Calculated properties

crystal  symmetry  system  experimental value  method  result
Al2CuLi  Fm-3m  at the lattice parameters of LiPdAl2  -  PET-OMAD-S (machine-learned potential)  lowest Γ-point phonon frequency excluding acoustic modes (imaginary reported as negative) 165.1 cm^-1
rutile (TiO2)  -  -  electronic permittivity 7.37 (rutile, weighted mean over directions), refractive index 2.6 (rutile, single crystal, at 1000 nm)  LDA  lowest Γ-point phonon frequency excluding acoustic modes (imaginary reported as negative) 110.3 cm^-1; ε_∞ (isotropic average) 8.029; orientationally averaged refractive index in the long-wavelength limit 2.833
Ti2NbHfO8  Cmmm  -  -  SevenNet-l3i5 (machine-learned potential)  lowest Γ-point phonon frequency excluding acoustic modes (imaginary reported as negative) 76.86 cm^-1
SnGe2O6  C222  -  -  GGA-PBEsol  lowest Γ-point phonon frequency excluding acoustic modes (imaginary reported as negative) -114.7 cm^-1
ordered In0.5Al0.5Sb  P3m1  under biaxial strain of +1% in the (0001) plane, other dimensions fixed  -  GGA-PBEsol  lowest Γ-point phonon frequency excluding acoustic modes (imaginary reported as negative) 36.76 cm^-1
BSb  -  isolated sheet, +1% equibiaxial in-plane strain  -  SevenNet-0 (machine-learned potential)  lowest Γ-point phonon frequency excluding acoustic modes (imaginary reported as negative) 110.0 cm^-1
B20 CoSi  P2_13  (001) plane strained biaxially by +0.5%  -  GGA-PBE  lowest Γ-point phonon frequency excluding acoustic modes (imaginary reported as negative) 183.7 cm^-1
ordered Bi2Se1.5Te1.5  -  isolated sheet  -  PET-OMat-S+D3(BJ) (machine-learned potential)  lowest Γ-point phonon frequency excluding acoustic modes (imaginary reported as negative) 28.87 cm^-1
ScLiS2  R-3m  (0001) plane strained biaxially by -3%  -  GGA-PBEsol  lowest Γ-point phonon frequency excluding acoustic modes (imaginary reported as negative) 205.5 cm^-1; ε_∞ (isotropic average) 7.515
AlN  -  -  electronic permittivity 4.6  GGA-PBEsol  lowest Γ-point phonon frequency excluding acoustic modes (imaginary reported as negative) 235.6 cm^-1; ε_∞ (isotropic average) 4.563
Sc3GaO6  R-3  -  -  r²SCAN  lowest Γ-point phonon frequency excluding acoustic modes (imaginary reported as negative) 173.7 cm^-1; ε_∞ (isotropic average) 4.168; orientationally averaged refractive index in the long-wavelength limit 2.042; optical birefringence (extraordinary minus ordinary) -0.098
ordered PbS0.25Se0.75  P4/mmm  -4.5% [001] uniaxial strain, lateral dimensions fixed  -  GGA-PBEsol  lowest Γ-point phonon frequency excluding acoustic modes (imaginary reported as negative) 12.81 cm^-1